Simulation summary

* (0001)-oriented α-Al₂O₃ with a hydroxylated surface, 15.3 bridge-bonded OH per nm², reaction O-H* + (O)2HfCl2* → (O)3HfCl* + HCl (later ligand exchange; following O-H* + HfCl4 → O-HfCl3* + HCl and then O-H* + O-HfCl3* → (O)2HfCl2* + HCl; the grafted Hf is bonded to two O and one OH of the surface), 1.37 nm² cell: r²SCAN+rVV10 (remark: the saddle may be that of another motion) zero-point energy difference between transition state and initial state -0.15 eV
* amorphous mixed oxide of indium, gallium and zinc in the atomic proportions 3:2:1, Ga atom (neighbours O at 1.83, 1.83, 1.86 and 1.92 Å; nearest metal Zn at 2.90 Å; 2.47 Å from the defect) at interstitial H (charge +1; as a hydroxyl; nearest metals Ga at 2.5 Å, In at 2.6 Å, Ga at 2.6 Å, In at 2.7 Å and In at 2.8 Å): HSE06 ΔSCF on r²SCAN geometries (remark: not checked against measurements; a learned potential made the glass; without the cell's charged background, about 0.2 eV higher per unit of positive charge) Ga 2p BE shift vs. mean Ga BE of the defect-free film -0.07 eV
* product complex of the gas-phase protolysis NiCp(NO) + HCOOH → Ni(HCOO)(NO) + CpH, singlet: ωB97X-D3(BJ) (remark: spin-contaminated) entropy difference ΔS vs. free reactants (298 K, 1 bar) -132.2 J/(mol K), net Hirshfeld charge on the first reactant moiety 0.27 e, first-reactant net spin population, absolute value 0.08
* reaction Si2Cl6* → SiCl2SiCl3* + Cl* on Si-terminated tetragonal MoSi2(112) precovered with 3.0 (Cp) per nm², 1.65 nm² cell: r²SCAN+rVV10//rev-vdW-DF2 (remark: the same calculation in rev-vdW-DF2 missed its lab check on clean surfaces' barriers; the layer rearranges into a higher form than its reference, and a lower one may exist; the search may have missed a lower arrangement of the layer) E_a from the adsorbed reactant 1.14 eV, E_a,app (from the gas-phase reactant) 0.51 eV
* (CH₃)₂NNH₂* dissociation to CH₃N(CH₂)NH₂* + H* on PF₃/Rh(111) with 3.0 PF₃ species/nm², 1.01 nm² cell: rev-vdW-DF2 (remark: this method missed its lab check on clean surfaces' barriers; the barrier may be too high, as the path starts above the reactants' lowest state; the layer rearranges into a higher form than its reference, and a lower one may exist) E_a from the adsorbed reactant 1.10 eV, transition-state energy relative to that on the clean surface, both referenced to the gas phase 0.09 eV
* SiO₂(101) (α-cristobalite, 4.9 single silanols/nm²), reaction O-SiH(OH)2* + H2O → O-Si(OH)3* + H2 (co-reactant's ligand exchange; following O-H* + SiH(NMe2)3 → O-SiH(NMe2)2* + HNMe2 and then O-SiH(NMe2)2* + H2O → O-SiH(NMe2)(OH)* + HNMe2 and then O-SiH(NMe2)(OH)* + H2O → O-SiH(OH)2* + HNMe2; the grafted Si is bonded to one O of the surface), 1.63 nm² cell: r²SCAN+rVV10 lower limit for the imaginary reaction-coordinate frequency of the activated complex 930 cm-1
* amorphous oxide of Ga and Zn in the atomic ratio 1:5, O atom (bonded to 1 Ga and 3 Zn at 1.86 to 2.09 Å), defect-free, quenched sample 6: r2SCAN (remark: such values missed their lab check; a learned potential made the glass; the sign means little, as η is near 1) ¹⁷O C_Q -1.95 MHz, quadrupolar asymmetry 0.93
* gaseous GaMe2(NEt2), name: (diethylamido)dimethylgallium: binary-encounter-Bethe (BEB) theory on Hartree-Fock orbitals with an ωB97M-V threshold (remark: this method missed its lab check) maximum total electron ionization cross section σ_max 22.0 Å²
* gas-phase abstraction pathway from Nb(CH₃O)₅ + CH₃ to Nb(CH₃O)₄(HCHO) + CH₄: ωB97M-V//ωB97X-D3(BJ) (remark: this method missed its lab check on transition metals' reaction enthalpies) ΔH of reaction at 298 K -52.1 kJ/mol, reaction Gibbs energy Δ_rG at 100 °C and 1 bar -52.2 kJ/mol, reaction Gibbs energy Δ_rG at 200 °C and 1 bar -52.1 kJ/mol, reaction Gibbs energy Δ_rG at 300 °C and 1 bar -52.0 kJ/mol, reaction Gibbs energy Δ_rG at 400 °C and 1 bar -51.9 kJ/mol
* gaseous MnCp(CO)2(N2), name: dicarbonyl(cyclopentadienyl)(dinitrogen)manganese: r²SCAN-D4//ωB97X-D3(BJ) (remark: not checked against measurements; the double hybrid and the other functionals disagree) adiabatic ionization energy 7.52 eV, EA (adiabatic, anion made up of loosely associated fragments) 0.44 eV
* A-La₂O₃, Taᵢ defect: HSE06 (remark: a lower state may be missing; this method missed its lab check) lowest stable charge state -1 e
* O-vacancy defect close to the Al₂O₃-on-In₀.₅Ga₀.₅As(001) interface (In₀.₅Ga₀.₅As termination: As), 5.2 Å into the amorphous Al2O3 from interface 2, the lower As-terminated (001) face of In0.5Ga0.5As against Al2O3, at a site bonded to 3 Al, Fermi level at the VBM of In0.5Ga0.5As, against O2 molecules: r2SCAN (remark: one site in one model; not checked against measurements) E^f (q = 0) 6.44 eV
* 4H-CSi, complex formed by a vanadium atom occupying a Si lattice site and a F atom occupying a C lattice site, in its lowest form at each charge: DD-r²SCAN (remark: not checked against measurements) V_rel (q = 0) 9.3 Å³, dE_f/dε for biaxial strain in the (001) plane, tension positive, q = 0 -73 meV/%, rate of change of the formation energy with uniaxial-stress tensile strain along [100], q = 0, lowest value over orientations -74 meV/%, strain derivative of the defect formation energy for uniaxial stress along [100] (tensile strain positive), charge state 0, maximum over defect orientations 61 meV/%
* amorphous oxide of Ga and Zn in the atomic ratio 2:1, O atom (neighbours Ga at 1.84 Å (which has 4 O), Zn at 1.92 Å (5 O), Zn at 2.02 Å (4 O), Zn at 2.18 Å (4 O)), defect-free, quenched sample 6, 1 eV broadening, energy scale calibrated to ZnO's measured peak: r²SCAN with a full core hole (remark: such values missed their lab check; a learned potential made the glass) leading-edge position of the O K-edge XAS at σ_abs = 0.25 Mb 532.43 eV, O K-edge XAS centroid (528–548 eV) 538.95 eV, energy position of peak 1 of 5 in the O K-edge X-ray absorption near-edge structure 534.1 eV, O K-edge XAS peak position (peak 2 of 5) 537.0 eV, energy of the 3rd of 5 peaks in the O K-edge XAS spectrum 538.5 eV, O K-edge NEXAFS peak position (4th of 5) 542.7 eV
* orthorhombic HfSi (space group Pnma), one extra Hf atom, having taken the site of one Si, which it pushed off: RPBE + dilute-defect thermodynamics (remark: not checked against measurements) effective E_f of the defect in stoichiometric material at low T 7.47 eV
* 2H-WSe₂:Sb (P63/mmc, 6.25% Se-site substitution, [Sb] = 2.0×10²¹ cm⁻³), bulk layered crystal, periodic array of neutral dopants, at the undoped r2SCAN+rVV10 lattice, no spin-orbit coupling: HSE06 on r²SCAN+rVV10 geometries (remark: not checked against measurements; the sampled k-points may miss some valleys) E_V − E_F (undoped host with the same number of holes in jellium) 0.478 eV